Calculated properties

| Compound | Symmetry | Case | Method | Remark | log₁₀ of the thermal-equilibrium defect concentration per lattice site at 400 °C at exact stoichiometry | Base-10 logarithm of the equilibrium number of defects per lattice site at 400 °C in off-stoichiometric material with 0.2 at.% excess silicon | Base-10 logarithm of the equilibrium number of defects per lattice site at 400 °C in off-stoichiometric material with 0.2 at.% excess tungsten |
|---|---|---|---|---|---|---|---|
| tungsten silicide | I4/mmm | silicon-on-tungsten antisite (Si_{W}) | r2SCAN + dilute-defect thermodynamics with r2SCAN vibrations | not checked against measurements; may not be converged with the cell's size | -28.0 | -9.6 | -60.0 |